Compound & Case & Theory & Remark & C_Q(¹⁷O) [MHz] & η (EFG) \\
\hline
a-InGaZnO$_{4}$ obtained at a quenching rate of 3 K ps⁻¹ & O atom (bonded to 2 In and 1 Ga; 3.20 Å from the defect) at interstitial H (charge -1; as H on metal; nearest metals In at 1.8 Å, Ga at 2.7 Å, Zn at 2.9 Å, Ga at 2.9 Å and In at 2.9 Å) & DFT-r2SCAN & such values missed their lab check; a learned potential made the glass; usually not the lowest form at this charge; includes a lasting rearrangement of the glass & 5.39 & 0.54 \\